Calculated properties

[r2SCAN+rVV10] hydroxylated alpha-phase Al2O3 (0001) with 15.3 × 10¹⁴ bridging OH groups per cm², surface O atom (bonded to Al, and to Mo of the adsorbate; 0.6 Å above the adsorbate-free surface's top heavy atom) beside the adsorbed product of the step O-H* + MoF6 → O-MoF5* + HF, coverage 0.73 per nm² (remark: the product may have lower forms): bonded O–Al distance = 2.01 angstrom, O–Mo(ads) bond length = 1.76 angstrom